{"compound": "one HF molecule on free-standing pristine monolayer 1H-MoS2", "method": "HSE06-D3(BJ) on r2SCAN+rVV10 geometries", "remark": "r2SCAN+rVV10 missed its lab check on the few such cases measured", "physical adsorption energy (negative = energetically favorable) [eV]": -0.174}
{"compound": "lone HF molecule on a substrate-free, pristine SiO₂ sheet with the hexagonal bilayer structure", "method": "RPBE-D3(0) on r2SCAN+rVV10 geometries", "remark": "r2SCAN+rVV10 missed its lab check on the few such cases measured", "physical adsorption energy (negative = energetically favorable) [eV]": -0.173, "potential energy at the intrapore minimum (free-gas limit taken as zero) [eV]": -0.20}
{"compound": "bare AlN(101̄0)", "system": "reaction GaCH3(g) → GaCH3* (adsorption of a growth species), periodic surface cell, 1.23 nm²", "method": "rev-vdW-DF2//r2SCAN+rVV10", "remark": "not checked against measurements", "adsorption energy (negative values indicate binding) [eV]": -2.14}
{"compound": "AlCl₃ on GaN(0001) carrying Cl at a 3:4 ratio to the top Ga atoms", "system": "molecularly adsorbed at 0.95 per nm²", "method": "RPBE-D3//r2SCAN+rVV10", "remark": "not checked against measurements; the slab has an unscreened polarization field", "adsorption energy relative to ½ Al₂Cl₆ [eV]": 0.16}
{"compound": "AlCl₃ adsorption on the pristine WC(0001) slab with W termination", "system": "molecularly adsorbed at 1.14 per nm²", "method": "vdW-DF2", "remark": "the same calculation in r2SCAN+rVV10 missed its lab check; at best metastable, as a reacted form is lower in r2SCAN+rVV10", "adsorption energy relative to ½ Al₂Cl₆ [eV]": -1.15}
{"compound": "AlMe2Cl adsorbed on graphite(0001)", "system": "coverage 0.77 per nm², intact", "method": "r2SCAN+rVV10", "remark": "not checked against measurements", "adsorption energy relative to half a free dimethylaluminum chloride molecule, [AlMe2Cl]2 [eV]": 0.16}
{"compound": "AlMe2Cl adsorbed on bare anatase TiO2(001)", "system": "coverage 0.78 per nm², intact", "method": "RPBE-D3//r2SCAN+rVV10", "remark": "not checked against measurements; the real surface's reconstruction is left out; at best metastable, as a reacted form is lower in r2SCAN+rVV10", "adsorption energy relative to half a free dimethylaluminum chloride molecule, [AlMe2Cl]2 [eV]": -1.73}
{"compound": "bare GaAs (001) face with the α variant of the centered 4×4 reconstruction", "system": "reaction GaCH3(g) → GaCH3* (adsorption of a growth species), periodic surface cell, 1.28 nm²", "method": "r2SCAN+rVV10", "remark": "not checked against measurements; a bond of the slab itself opens", "adsorption energy (negative values indicate binding) [eV]": -2.23}
{"compound": "atomic Si on the Al-terminated Al3Ta(110) surface", "system": "1.4 Si atoms/nm², most stable site", "method": "BEEF-vdW on rescaled rev-vdW-DF2 geometries", "remark": "the same calculation in rev-vdW-DF2 missed its lab check on pure metals; metastable, as a structure with a displaced host atom lies lower", "adsorption energy (Si taken from solid Si, negative if exothermic) [eV]": 0.62}
{"compound": "AlMe2Cl adsorbed on fluorinated α-Al2O3(0001), with 15.3 bridging F per nm²", "system": "molecularly adsorbed at 0.73 per nm²", "method": "r2SCAN+rVV10", "remark": "not checked against measurements", "adsorption energy relative to half a free dimethylaluminum chloride molecule, [AlMe2Cl]2 [eV]": 0.30}
{"compound": "TMA/NiO(100) (clean surface)", "system": "molecularly adsorbed at 0.73 per nm²", "method": "r2SCAN+rVV10", "remark": "not checked against measurements; no Hubbard U", "Ead with ½ E(Al2Me6) as the gas-phase reference [eV]": -1.81}
{"compound": "monomeric TMA on germanium(100)-(2×1) with one Cl atom on each dimer atom", "system": "molecularly adsorbed at 0.78 per nm²", "method": "HSE06-D3//r2SCAN+rVV10", "remark": "not checked against measurements; at best metastable, as a reacted form is lower in r2SCAN+rVV10", "Ead with ½ E(Al2Me6) as the gas-phase reference [eV]": 0.08}
{"compound": "adsorbed H atom on RhAl(110) with mixed Al–Rh termination", "system": "1.3 H/nm², most stable site", "method": "rev-vdW-DF2", "remark": "this method missed its lab check on pure metals", "E_ads(H) vs. ½ H₂(g) (exothermic if < 0) [eV]": -0.46}
{"compound": "adsorbed F atom on CoSi₂(111) with Si termination", "system": "2.0 F/nm², most stable site", "method": "RPBE on rescaled rev-vdW-DF2 geometries", "remark": "the same calculation in rev-vdW-DF2 missed its lab check on pure metals; the thin clean slab is slightly more stable with its upper planes slid", "adsorption energy (F taken from gaseous HF minus ½ H2, negative if exothermic) [eV]": -1.00}
{"compound": "AlMe2Cl adsorbed on Si(110), with one H on each top Si atom", "system": "coverage 0.80 per nm², intact", "method": "rev-vdW-DF2//r2SCAN+rVV10", "remark": "not checked against measurements", "adsorption energy relative to half a free dimethylaluminum chloride molecule, [AlMe2Cl]2 [eV]": 0.16}
{"compound": "one Xe atom on free-standing monolayer h-BN with a four-atom hole (one N and its three neighbours) whose 6 rim atoms are replaced by O", "method": "HSE06-D3(BJ) on r2SCAN+rVV10 geometries", "remark": "r2SCAN+rVV10 missed its lab check on the few such cases measured", "physical adsorption energy (negative = energetically favorable) [eV]": -0.203}
{"compound": "BH₃ on clean Rh(111)", "system": "molecularly adsorbed at 1.01 per nm²", "method": "rev-vdW-DF2", "remark": "the same calculation in r2SCAN+rVV10 missed its lab check", "adsorption energy relative to ½ B₂H₆ [eV]": -1.66}
{"compound": "O* on Nb(110)", "system": "1.6 O/nm², most stable site", "method": "RPBE on rescaled rev-vdW-DF2 geometries", "remark": "the same calculation in rev-vdW-DF2 missed its lab check on pure metals", "adsorption energy of O relative to H₂O(g) − H₂(g) (negative = exothermic) [eV]": -2.14}
{"compound": "TMA/MgO(100) (clean surface)", "system": "molecularly adsorbed at 0.71 per nm²", "method": "HSE06-D3//r2SCAN+rVV10", "remark": "not checked against measurements", "Ead with ½ E(Al2Me6) as the gas-phase reference [eV]": -1.79}
{"compound": "AlMe3 adsorbed on bare tetragonal SrTiO3(001), TiO2-ended", "system": "molecularly adsorbed at 0.83 per nm²", "method": "ωB97M-V//r2SCAN+rVV10", "remark": "not checked against measurements; the real surface's reconstruction is left out; at best metastable, as a reacted form is lower in r2SCAN+rVV10", "Ead with ½ E(Al2Me6) as the gas-phase reference [eV]": -2.04}
{"compound": "AlCl₃ adsorbed on Co(0001) bearing a monolayer H overlayer in fcc hollows", "system": "molecularly adsorbed at 1.19 per nm²", "method": "rev-vdW-DF2", "remark": "not checked against measurements", "adsorption energy relative to ½ Al₂Cl₆ [eV]": 0.13}
{"compound": "atomic helium (one atom) on a pristine freestanding monolayer h-BN nanosheet", "method": "rev-vdW-DF2 on r2SCAN+rVV10 geometries", "remark": "r2SCAN+rVV10 missed its lab check on the few such cases measured", "physical adsorption energy (negative = energetically favorable) [eV]": -0.021}
{"compound": "atomic H on the stepped Ru(10-15) surface", "system": "1.0 H/nm², most stable site", "method": "BEEF-vdW on rescaled rev-vdW-DF2 geometries", "remark": "the same calculation in rev-vdW-DF2 missed its lab check on pure metals", "E_ads(H) vs. ½ H₂(g) (exothermic if < 0) [eV]": -0.48}
{"compound": "Me2AlCl on bare Cu(111)", "system": "molecularly adsorbed at 1.14 per nm²", "method": "r2SCAN+rVV10", "remark": "this method missed its lab check", "adsorption energy relative to half a free dimethylaluminum chloride molecule, [AlMe2Cl]2 [eV]": -0.60}